According to r²SCAN0, CuAgC4N6 (Amm2) has a calculated smallest direct gap of 4.730 eV.

According to HSEsol, Pt2PdNi4 (R3m) (no spin) (remark: doubtful: it includes the strain energy of another functional's geometry) has an energy with respect to the ferromagnetically initialized state of 620.0 meV per Ni atom.